First-principles data

| crystal | symmetry | system | functional | calculated widest band gap in the vicinity of the Fermi level [eV] | calculated occupied-unoccupied gap [eV] |
|---|---|---|---|---|---|
| SnSiO4 | P-421m | neutral Si vacancy, 24-atom cell | PBEsol | 2.110 | 0.000 |